First-principles data

Within DFT-PBEsol, the (010) surface of Cd2ZnS2Se (Imm2) (18.2 Å film) is found to have a theoretical Eg of 1.25 eV. Within DFT-PBE, AlIn (P4/mmm) is found to have a theoretical density of 5.308 g/cm^3, an average nearest-neighbor distance of 3.076 Å, an average distance between Al and its 12 nearest neighbours of 3.157 Å and an average distance between In and its 12 nearest neighbours of 3.157 Å. Li substituting for Cd in CdHgBr4 (P-4m2) (under +2% of biaxial strain in the (001) plane, 1 in 4) was studied in DFT-PBE (remark: doubtful: it includes the strain energy of another functional's geometry), where its substitution energy equals 0.53 eV. Within PET-MAD-S 1.6 (machine-learned potential), a (11-20)-oriented surface of ordered Mg0.5Cd0.5Se (R3m) (6.5 Å film) is found to have a surface energy γ of 0.49 J m⁻². Sb substituting for Ge in Sn2GeSi (Pmm2) (25% Sb) was studied in DFT (r2SCAN), where its DOS within ~0.4 eV of EF equals 0.163 states/eV per atom. Within DFT-PBE, the (001) surface of Au (Fm-3m) (10.4 Å film) is found to have an average nearest-neighbor distance of 2.920 Å, a film thickness t from the outermost nuclear positions of 8.252 Å and a smallest interatomic separation of 2.916 Å. ordered Sc0.8Al0.1Ga0.1N (R-3m) was studied in SevenNet-l3i5+D3(BJ) (machine-learned potential), where its formation enthalpy equals -1.83 eV atom⁻¹. Within DFT (LDA), In4GaSb5 (Imm2) is found to have a formation enthalpy of -0.11 eV atom⁻¹. Within DFT-PBE, a nanosheet of ordered GeSe0.5S0.5 is found to have an ionization potential of 4.67 eV. A (111)-oriented surface of Y-Sn compound YSn3 (Pm-3m) (5.3 Å film) was studied in DFT (r2SCAN) (remark: doubtful), where its DOS within ~0.2 eV of EF equals 0.459 states/eV per atom. A sheet of SbGaSe2Te (R3m) (2 layers) was studied in MACE-MPA-0 (machine-learned potential) (remark: doubtful: it includes the strain energy of another functional's geometry), where its energy of cleavage equals -0.01 J m⁻². Within hybrid DFT (HSE06), TiGeO4 (P6_3mc) (remark: doubtful: it includes the strain energy of another functional's geometry) is found to have a mixing enthalpy with respect to P63/mmc TiO2 and P63/mmc GeO2 of -53.16 meV atom⁻¹. Within HSE06@PBE, a (110)-oriented surface of LuNaSSe (I4_1md) (11.9 Å film) is found to have a theoretical Eg of 3.20 eV. gallium yttrium aluminum nitride (Ga2YAl2N5) (Cm) was studied in DFT-PBE, where its theoretical Eg equals 0.72 eV. Within rev-vdW-DF2, a Ga atom occupying a Ge lattice site (next to 1 Ge and 3 Si) in ordered Ge0.4Si0.6 (C2/m) (1 in 12) (remark: doubtful: it includes the strain energy of another functional's geometry) is found to have a substitution energy of 0.33 eV. Within DFT (r2SCAN), a (010)-oriented surface of hafnium silicate (Cmmm) (9.8 Å film) is found to have an ionization potential of 7.02 eV. A nanosheet of ordered Sn0.5Ge0.5Se0.25Te0.75 (Pm) (2 layers) was studied in rev-vdW-DF2 (remark: doubtful: the gap is so narrow that the bands may be crossed or inverted), where its theoretical direct band gap equals 0.138 eV. indium gallium magnesium oxide (InGaMgO4) (R3m) was studied in DFT-PBEsol, where its volume equals 11.7 Å3/atom. A neutral La vacancy in LaB6 (Pm-3m) (28-atom cell, B-rich) was studied in MACE-MPA-0 (machine-learned potential), where its energy of formation equals 0.72 eV. Within HSE06@PBE, a sheet of Mo2Te3S (Cm) (1 layer) (remark: doubtful) is found to have an ionization potential of 5.35 eV. Within DFT-PBEsol, the Co-Au-Ag-Ga compound CoAuAgGa (P4mm) is found to have a lattice parameter along the a axis of 2.898 Å, a c lattice constant of 6.920 Å, a theoretical density of 12.39 g/cm^3, an average nearest-neighbor distance of 2.572 Å and a smallest interatomic separation of 2.401 Å. A nanosheet of WSeTe was studied in DFT-PBE, where its theoretical Eg equals 1.36 eV. When SnO (P4/nmm) is measured, the electron affinity is 3.8 eV (printed film about 4 nm thick, UPS). A nanosheet of α-tin monoxide (P4/nmm) (5 layers) was studied in PBEsol+D3, where its E_vac − E_CBM equals 4.12 eV. A Cl atom occupying an O lattice site (site 3 of 4) in strontium calcium iridium oxide (SrCaIr3O8) (R3m) (1 in 16) was studied in DFT-PBEsol, where its lattice parameter along the a axis equals 6.375 Å, its c lattice constant equals 15.87 Å, its average bond length at the dopant site (2 nearest neighbors) equals 2.350 Å and its volumetric strain based on volume per atom equals 5.538 %. InGaNAs (Pm) was studied in SevenNet-l3i5 (machine-learned potential), where its incompressibility equals 68 GPa. Within non-SCC DFTB+LJ (tight binding), a sheet of BN (P-6m2) (4 layers) is found to have a me* of 0.54 m_e. Within DFT (r2SCAN), Zn on a lattice site in platinum (Fm-3m) (1 in 27) is found to have a DOS within ~0.4 eV of EF of 1.299 states/eV per atom. ordered AlAs0.5Sb0.5 (Pmn2_1) was studied in rSCAN, where its me* equals 0.36 m_e. Within DFT-PBEsol, a (010)-oriented surface of ordered GeS0.5Te0.5 (Cm) (4.0 Å film) is found to have an ionization potential of 4.84 eV. Within r2SCAN+rVV10, a (110)-oriented surface of Cr-In compound Cr2In (I4/mmm) (4.3 Å film) (remark: doubtful: it includes the strain energy of another functional's geometry) is found to have a surface energy γ of 1.62 J m⁻². HfSnSe3Te (P3m1) was studied in DFT (LDA), where its DOS within ~0.4 eV of EF equals 0.168 states/eV per atom. Within DFT (LDA), ordered In0.2Sc0.4Al0.4N (C2/m) is found to have a theoretical Eg of 1.11 eV.